Simulation summary

| Formula | Space group | Method | Result |
|---|---|---|---|
| AgMg$_2$AlS$_4$ | #121 | r2SCAN+rVV10 | atomic volume 21.7 Å³/atom |
| Li2MoO4 | R-3 | DD-r2SCANH with spin-orbit coupling | smallest vertical gap relative to the band gap E$_g$, both from DD-r2SCANH 0.05 eV |